HSE06@PBE gives La2O2Se (space group P-3m1) (uniaxial [0001] strain of +2.25%, laterally clamped) a calculated band gap of 3.38 eV.

Experiment gives unstrained CdS (sphalerite, F-43m) a band gap of 2.42 eV (298 K). GW (G0W0 from PBE) gives zinc blende CdS (under uniaxial strain of +1.2% in the [111] direction) a calculated band gap of 1.89 eV.

When Si0.5Ge0.5 (alloy, amorphous) is measured, the optical gap is 1.45 eV (film, hydrogenated a-Si,Ge:H, about 50 at.% Ge, glow discharge, Tauc plot). PBEsol predicts that zinc-blende SiGe (space group F-43m) has a calculated band gap of 0.46 eV.

PBE gives Mg2H3F (space group Imma) a calculated band gap of 4.41 eV.

Experimentally, Si (Fd-3m) has a band gap of 1.11 eV (300 K). HSE06 predicts that diamond cubic Si (space group Fd-3m) has a calculated band gap of 1.17 eV.

PBEsol0 gives ScGaPAs (space group R3m) (same cell size and shape as InGaPAs) a calculated band gap of 2.21 eV.

WC predicts that Sr2AsBr (space group R-3m) has a calculated band gap of 1.42 eV.

HSE06 gives CaC2-I a calculated band gap of 2.47 eV.